When gray tin (elemental tin) (+1.5% axial strain in the [111] direction) is calculated with r²SCAN, the electronic DOS in a window of about ±0.2 eV centered on the Fermi energy is 0.031 states/eV per atom.
We ran PET-OMat-S (machine-learned potential) on Al<sub>4</sub>Ni<sub>15</sub>Ti (space group P4/mmm) (+0.75% biaxial strain parallel to (110)) and found that its E<sub>strain</sub> is 1.390 meV atom⁻¹ and its mean in-plane stress (negative in compression) is 2.611 GPa.
We ran GGA-PBEsol on SnGe2C3 (space group Cc) (P1 order) and found that its incompressibility is 166 GPa.
We ran GGA-PBE on Au<sub>2</sub>Cu<sub>2</sub>TeSe (space group Amm2) and found that its crystallographic density D<sub>x</sub> is 8.890 g/cc, its mean NN distance is 2.473 Å, its cell length b is 4.522 Å and its mean bond length between the Cu site and its 2 nearest neighbours is 2.405 Å.
When CuRb<sub>5</sub>Se<sub>3</sub> (space group P-62m) (+2% biaxial strain parallel to (11-20)) is calculated with GGA-PBE, the lowest ω<sub>opt</sub>(Γ) (< 0 if imaginary) is 26.82 cm⁻¹.
We ran GGA-PBEsol on NbVO<sub>4</sub> (space group Cmmm) and found that its average volume per atom is 11 Å^3/atom.
When Ba<sub>3</sub>CdNb<sub>2</sub>O<sub>9</sub> (barium cadmium niobate) (space group P-3m1) is calculated with GGA-PBE (remark: doubtful), the directionally averaged hole effective mass (harmonic mean) is 1.192 m_0.
When Na<sub>2</sub>SO (space group P31m) (+2% biaxial strain parallel to (0001)) is calculated with PBE0@PBE, the computed minimum direct energy gap is 3.670 eV.
We ran r²SCAN+D3(BJ) on Ta3NbO10 (space group Pm) and found that its average volume per atom is 14 Å^3/atom.
When CaCrSiO5 (space group C2/c) is calculated with PBE+U, the net spin moment is 0.2 μB/atom.
We ran PET-MAD-S 1.6 (machine-learned potential) on Zn<sub>3</sub>Cd<sub>3</sub>C<sub>2</sub>S<sub>2</sub> (space group Cmm2) and found that its incompressibility is 74 GPa.
When a 2D form of GaIn<sub>3</sub>Se<sub>4</sub> is calculated with HSE06@PBE (remark: doubtful), the ionization energy is 6.4 eV.